- NbNi3 (P2_1/m): OFR2 DOS within ~0.4 eV of E_F 0.587 states/eV per atom
- Ru2Co3Ni (Pm): PBEsol DOS within ~0.4 eV of E_F 1.285 states/eV per atom, spin polarization near the Fermi level -11.49 %, largest single-site spin moment (m_max) 1.619 μB
- Ta2MnPt9 (P4/mmm): AM05 DOS within ~0.4 eV of E_F 0.415 states/eV per atom, spin polarization near the Fermi level -2.37 %, largest single-site spin moment (m_max) 4.046 μB
- SnAu2H8 (P-1), +0.8% uniaxial strain along [100]: rev-vdW-DF2 (remark: doubtful: the average over energy may be far from the value at the Fermi level itself, and can even change the other way) DOS within ~0.4 eV of E_F 0.057 states/eV per atom
- Al2Ga2N2PAs (Pm): HSE06 DOS within ~0.4 eV of E_F 0.043 states/eV per atom
- Ir8Li3HgGe4 (I4/mmm): r2SCAN (remark: doubtful) DOS within ~0.4 eV of E_F 0.228 states/eV per atom
- NbSn2 (Fddd), at 2 GPa: r2SCAN DOS within ~0.4 eV of E_F 0.487 states/eV per atom
- CaGaAl (P63/mmc), on the lattice of CaGaSn: PBEsol DOS within ~0.4 eV of E_F 0.498 states/eV per atom